Simulation summary

At the GGA-PBE level, La2Mg3Bi4 [P-3m1] shows a net spin moment of 0.00 μB per atom.
According to r²SCAN, zirconium disulfide [Pnma] has a net spin moment of 0.00 μB per atom.
At the r²SCAN+rVV10 level, KCrSCl2 [P4/mmm] shows a net spin moment of 0.60 μB per atom.
According to GGA-PBE, Ba2Lu3F13 [C2/m] has a net spin moment of 0.00 μB per atom.
According to r²SCAN+D4, SOCl2·H2O [P21] has a net spin moment of 0.00 μB per atom.
At the r²SCAN level, Ba3SrAl8O16 [P312] shows a net spin moment of 0.00 μB per atom.
At the r²SCAN level, GdCu2I4Br [I4/m] shows a net spin moment of 0.00 μB per atom.
At the r²SCAN+rVV10 level, Mn2Rh3Sb [P-3m1] shows a net spin moment of 1.67 μB per atom.
According to HSE, TlCrSe2 [R3m] has a net spin moment of 0.00 μB per atom.
According to r²SCAN+rVV10, ZrNb6C [I4/mmm] has a net spin moment of 0.00 μB per atom.
According to r²SCAN, LiMoO2 [C2/m] has a net spin moment of 0.00 μB per atom.
At the GGA-PBE level, inverse trirutile Cr2WO6 [P42/mnm] shows a net spin moment of 0.00 μB per atom.
According to r²SCAN, ScMgB [P-3m1] has a net spin moment of 0.04 μB per atom.
At the r²SCAN+rVV10 level, Li2ZnCl4 [I-42m] shows a net spin moment of 0.00 μB per atom.
At the r²SCAN level, Sr2CoO4 [Ama2] shows a net spin moment of 0.00 μB per atom.
According to r²SCAN, Mn4Co2GaGe [C2] (remark: the magnetic order is undecided) has a net spin moment of 2.11 μB per atom.
According to PBE0, Na2C2O4 [P-1] has a net spin moment of 0.00 μB per atom.
According to r²SCAN, ZrReSi [P-62m] has a net spin moment of 0.00 μB per atom.
According to GGA-PBE, lanthanum nickel manganite [Fm-3m] has a net spin moment of 0.50 μB per atom. In the lab, La2NiMnO6 (double perovskite, P21/c) shows a saturation moment per atom of 0.496 μB (ceramic, low temperature).
According to r²SCAN, ScMnZn [P4122] has a net spin moment of 0.00 μB per atom.
At the r²SCAN level, Ba4Fe3TiO12 [Im-3] shows a net spin moment of 0.60 μB per atom.
At the GGA-PBE level, rhombohedral double perovskite Ba2BiSbO6 shows a net spin moment of 0.00 μB per atom.
According to PBE+U, FeV2O4 [Fddd] has a net spin moment of 0.00 μB per atom. Measurements on FeV2O4 (spinel, Fd-3m) find a saturation moment per atom of 0.279 μB (4.2 K).
According to GGA-PBE, hP16-tungsten triboride [P63/mmc] has a net spin moment of 0.00 μB per atom.
According to GGA-PBE, Rb3Mn2Ge2O8 [P1] has a net spin moment of 0.00 μB per atom.
According to r²SCAN, SrCo2BeSi [I4mm] has a net spin moment of 0.00 μB per atom.
According to r²SCAN, Lu3NiC4 [Immm] has a net spin moment of 0.00 μB per atom.
According to r²SCAN+rVV10, SrGeBr4 [P2/m] has a net spin moment of 0.00 μB per atom.
At the r²SCAN level, Na4HgTl [Fmmm] shows a net spin moment of 0.00 μB per atom.
At the GGA-PBE level, CeGaSb2 [C2221] shows a net spin moment of 0.18 μB per atom.
According to rev-vdW-DF2, tantalum pentabromide [C2/m] has a net spin moment of 0.00 μB per atom.
According to r²SCAN+U, RbTiF5 [P4/mmm] has a net spin moment of 0.00 μB per atom.